First-principles data

Formula; Space group; Functional; Result
In2GeHfO7; Cm; MACE-MPA-0 (machine-learned potential); K0 111 GPa
double perovskite Ba2LiO6Os; -; PBE; "electronic density of states near the Fermi level (within about 0.2 eV) 0.485 states/eV per atom; spin polarization near the Fermi level 35.71 %; largest local magnetic moment (spin contribution) 0.339 μB"